Q: What does harmonic transition-state theory on r²SCAN+rVV10//rev-vdW-DF2 give for the reaction MoO$_2$(C$_2$H$_5$)I* + H* → MoO$_2$I* + C$_2$H$_6$* on the Mo(110) surface (remark: the same calculation in rev-vdW-DF2 missed its lab check on barriers; a bond is so stretched that an adsorbate may be little more than its pieces; only an estimate, as no saddle converged)?
A: The log10 of the reverse rate constant in s⁻¹ at 300 °C, per site at unit coverages is 6.8.

Q: What does DFT (PBEsol) give for HfO$_2$ (polar orthorhombic Pca2₁) doped with Mg on 3.12% of the cation sublattice and charge-balanced by vacancies on 1.56% of O sites ((111) film at +3% biaxial strain, one quasi-random Hf31MgO63 cell, uniform polarization reversal with the polar and spacer layers swapping roles) (remark: the same calculation in r2SCAN+rVV10 missed its lab check; another path to the same state is lower; real films switch at far lower fields)?
A: The intrinsic coercive field for forward switching, from the steepest slope of the energy path is 11.5 MV/cm and the intrinsic coercive field for backward switching, from the steepest slope of the energy path is 10.1 MV/cm.

Task: estimate the rev-vdW-DF2 result for V$_4$Zn$_5$ [I4/mmm, tetragonal] (remark: not checked against measurements).
Answer: formation free energy at 200 °C including harmonic vibrational contributions -0.019 eV/atom, formation free energy at 300 °C including harmonic vibrational contributions -0.013 eV/atom and formation free energy at 400 °C including harmonic vibrational contributions -0.006 eV/atom

Task: estimate the rev-vdW-DF2 result for C migration (outward) at Al$_3$Ta(110) (Al termination) (1.4 C atoms/nm², from its most stable site up to 2.15 Å deep to that on the surface) (remark: not checked against measurements).
Answer: pre-exponential factor k$_0$ of the rate coefficient at 300 °C 9.4e+12 s⁻¹

Q: What does RPBE-D3//r²SCAN+rVV10 give for CF adsorbed on single-layer MoS$_2$ without a substrate (coverage 0.72 per nm², intact) (remark: not checked against measurements)?
A: The adsorption energy E$_{ads}$ (negative = exothermic) is -0.57 eV.

Q: What does r²SCAN with semicore states give for an O atom (bonded to 3 In at 2.10 to 2.13 Å) in In$_2$O$_3$ (amorphous) (defect-free, quenched sample 1) (remark: such values missed their lab check; a learned potential made the glass)?
A: The ¹⁷O C_Q is 4.28 MHz.

Q: What does r²SCAN+rVV10 give for wurtzite AlN doped with 4.17% Er on the cation sites (stress-free, one quasi-random Al46Er2N48 cell)?
A: The mean in-plane Born effective charge of Al (plane normal to c) is 2.54 e, the mean Born effective charge of aluminum parallel to the c axis is 2.69 e, the mean in-plane Born effective charge of Er (plane normal to c) is 2.99 e, the mean Born effective charge of erbium parallel to the c axis is 3.18 e, the mean in-plane Born effective charge of N (plane normal to c) is -2.56 e and the mean Born effective charge of nitrogen parallel to the c axis is -2.71 e.

Q: What does LAK on r²SCAN geometries give for InGaZnO$_4$:Sc (R3m) at a doping concentration of 7.7×10²⁰ cm⁻³ (6.25% of In replaced) (crystal with Ga and Zn in separate layers, periodic array of neutral dopants, at the undoped r2SCAN lattice, no spin-orbit coupling) (remark: the same calculation in HSE06 missed its lab check)?
A: The calculated doping-induced change in the separation of the host-like conduction and valence band edges is 0.069 eV.

Q: What does ωB97M-V/C-PCM//B3LYP-D4 with no outer waters give for the aqueous equilibrium [Ru(H2O)6]³⁺ + HPO4²⁻ ⇌ [Ru(HPO4)(H2O)5]⁺ + H2O (ligand, in any protonation state: phosphate) (remark: the same calculation in ωB97M-V/SMD missed its lab check)?
A: The log10 of the stability constant at 25 °C is 43.5.

Task: estimate the HSE06+rVV10 on r²SCAN+rVV10 geometries result for a lone Na atom on free-standing trigonal-prismatic (1H) monolayer MoS$_2$ with two O replacing the stacked S pair of one column (remark: not checked against measurements).
Answer: cross-layer diffusion barrier starting at the landing site 6.82 eV

Q: What does transition-state theory on r²SCAN+rVV10 give for MoOF4 adsorbed on a-Al$_2$O$_3$ with an OH site density of 7.2 sites/nm² (1.11 nm² cell) (remark: not checked against measurements; one patch of a glass that a learned potential made; the reference surface relaxed to a lower form; the slab has a lower form)?
A: The Arrhenius E$_a$ for molecular desorption at 250 °C is 1.99 eV, the log10 of the desorption prefactor of the molecularly adsorbed species in s⁻¹ at 250 °C is 17.5, the log10(k$_{des}$/s⁻¹) for molecular desorption at 150 °C is -6.2, the log10(k$_{des}$/s⁻¹) for molecular desorption at 250 °C is -1.6, the log10(k$_{des}$/s⁻¹) for molecular desorption at 350 °C is 1.4 and the log10(k$_{des}$/s⁻¹) for molecular desorption at 450 °C is 3.6.

Q: What does ωB97M-V/C-PCM//B3LYP-D4 give for Si–O bond cleavage in Si(OSiH$_3$)(OH)$_2$-OSiH$_3$ (a cluster model of SiO$_2$) by NH$_2$O⁻ in aqueous solution (3 further explicit waters, etchant at 1 mol/L, associative path) (remark: this method missed its lab check; the change with temperature is unreliable)?
A: The log10 of the reaction rate per bond in 1/s from the Eyring equation at 80 °C with 1 M etchant is 4.0.

Task: estimate the RPBE on r²SCAN geometries result for Ti substituting for Ru in amorphous Ru$_{37}$Ta$_{37}$N$_{26}$ (mean over sites) (remark: not checked against measurements; a learned potential made the glass; only 1 site gave a value; sites were chosen for an easy hop of the host's atom).
Answer: E$_m$ (hop into adjacent Ru vacancy) 0.75 eV

Q: What does rev-vdW-DF2 give for one magnesium atom incorporated in MnP-type RhSi at the silicon lattice site 4.2 Å below the (011) surface terminated by silicon (axes b < a < c)?
A: The Mg height above the topmost atoms of the clean surface is -4.24 Å, the displacement Δr of Mg from its nominal lattice site is 0.09 Å, the minimum Mg–Rh interatomic distance is 2.51 Å, the minimum Mg–Si interatomic distance is 2.71 Å, the net charge on magnesium (Bader partitioning) is 1.47 e and the greatest distance moved by a host atom is 0.18 Å.

Task: estimate the DLPNO-CCSD(T)/CBS//B3LYP-D4 plus ωB97M-V/SMD solvation with no outer waters and a literature proton hydration energy result for the aqueous half-reaction [Sn(OH)2(H2O)4]²⁺ + 2 e⁻ ⇌ [Sn(OH)2(H2O)] + 3 H2O (remark: the same calculation in ωB97M-V/SMD missed its lab check; the method's mean absolute error on like measurements is 0.29 V).
Answer: E° vs SHE 0.45 V

Task: estimate the HSE06-D3(BJ)//r²SCAN+rVV10 result for the reaction aniline → NHPh* + H* (by N-H scission) on amorphous WO$_3$ with 4.1 OH/nm² (model of the native oxide on W) (1.46 nm² cell) (remark: r2SCAN+rVV10 missed its lab check on barriers; one patch of a glass that a learned potential made).
Answer: surface reaction barrier starting from the adsorbed state 1.67 eV and saddle-point energy relative to the isolated reactants 0.56 eV

Task: estimate the r2SCAN meta-GGA result for a Zn atom (bonded to 4 O; 2.42 Å from the defect) at interstitial H (charge -1; as a hydroxyl; nearest metals Zn at 2.2 Å, Zn at 2.4 Å, Zn at 2.4 Å, Ga at 2.6 Å and In at 2.9 Å) in amorphous indium gallium zinc oxide with an atomic ratio of In:Ga:Zn = 1:1:4 (remark: such values missed their lab check; a learned potential made the glass; it may ionize in a larger cell; metals trap two of the electrons, and in HSE06 such forms are almost never as stable as charge +1).
Answer: zinc-67 quadrupolar coupling C_Q 10.0 MHz and quadrupolar asymmetry 0.46

Q: What does rev-vdW-DF2 give for splitting of Ir(CH$_2$CHCH)(CO)$_3$* into co-products Ir(CO)$_3$* and CH$_2$CHCH* on the (211) face of iridium (remark: this method missed its lab check; the barrier may be far too high, as the path may not begin at the reactant's lowest pose; only an estimate, as no saddle converged)?
A: The reaction barrier measured from the adsorbed reactant is 0.65 eV.

Task: estimate the LAK on r²SCAN+rVV10 geometries result for 2H-phase MoS$_2$ (P63/mmc) with 12.5% substitution of Re for Mo (dopant density 2.3×10²¹ cm⁻³) (bulk layered crystal, periodic array of neutral dopants, at the undoped r2SCAN+rVV10 lattice, no spin-orbit coupling) (remark: the same calculation in HSE06 missed its lab check).
Answer: Drude effective mass in the c direction of the dopant-free host with the same number of electrons in rigid bands 1.21 mₑ and optical effective mass normal to c of the undoped host at the same electron density in the rigid-band approximation 0.729 mₑ

Q: What does optB88-vdW//rev-vdW-DF2 give for the reaction CCC* → C2* + C* on Si-terminated NiSi2(111) (remark: the same calculation in rev-vdW-DF2 missed its lab check; the surface itself rearranges)?
A: The reaction barrier measured from the adsorbed reactant is 1.68 eV.

Task: estimate the LAK on r²SCAN geometries result for an O atom (neighbours Ga at 1.88 Å (which has 4 O), Ga at 1.90 Å (4 O), In at 2.09 Å (5 O); 2.52 Å from the defect) at interstitial H (charge -1; as H on metal; nearest metals Ga at 1.6 Å, In at 1.9 Å, Ga at 2.7 Å, In at 2.9 Å and Ga at 3.0 Å) in amorphous indium-gallium oxide (1:1 In:Ga) (remark: such values missed their lab check; a learned potential made the glass; usually not the lowest form at this charge).
Answer: ¹⁷O C_Q 5.51 MHz and quadrupolar asymmetry 0.18

Q: What does HSE06 hybrid DFT give for an O vacancy near the interface of amorphous Al2O3 on amorphous InGaZnO4 (1.4 Å into the amorphous Al2O3 from interface 2, at a site bonded to 3 Al) (remark: one site in one model)?
A: The total spin moment in charge state +1 is 1 μB, the d$_{min}$(Al–Al) across the vacancy, q = +1 is 2.72 Å and the Hirshfeld spin on the main spin-bearing atom, Al, q = +1 is 0.29 μB.

Task: estimate the r²SCAN-D4//ωB97X-D3(BJ) result for the gas-phase dissociative ionization e⁻ + Rh(Me-amd)(CO) → Rh(Me-amd) + CO⁺ + 2 e⁻ (Me-amd: N,N'-dimethylacetamidinato) (remark: not checked against measurements; a ground state's spin is unsure).
Answer: minimum energy thermochemically required for the reaction at 0 K 16.69 eV

Q: What does transition-state theory on r²SCAN+rVV10 give for MoCl5 adsorbed on a full inhibitor layer of butylphosphonic acid (bound by BuPO3H2 + H* → PC4H10O3* + H2; 5.1 per nm²) on Si(100) (2×1) reconstructed surface with every dimer atom capped by one H (1.18 nm² cell) (remark: not checked against measurements; with estimated vibrations)?
A: The Arrhenius E$_a$ for molecular desorption at 400 °C is 0.60 eV, the log10 of the desorption prefactor of the molecularly adsorbed species in s⁻¹ at 400 °C is 16.5, the log10(k$_{des}$/s⁻¹) for molecular desorption at 250 °C is 10.7, the log10(k$_{des}$/s⁻¹) for molecular desorption at 400 °C is 12.1 and the log10(k$_{des}$/s⁻¹) for molecular desorption at 550 °C is 12.9.